Simulation summary

PET-OMAD-S (machine-learned potential) gives Si2GeO6 [C222] (-2.4% biaxial strain in the (001) plane) a strain-induced change in total energy of 5.798 meV atom⁻¹ and an average in-plane stress (σxx + σyy)/2 (tensile > 0) of -2.634 GPa.
Tersoff (force field) gives ordered Si0.125Ge0.875 [P-43m] ((110)-plane biaxial strain: +1%) a strain-induced change in total energy of 2.455 meV atom⁻¹ and an average in-plane stress (σxx + σyy)/2 (tensile > 0) of 1.736 GPa.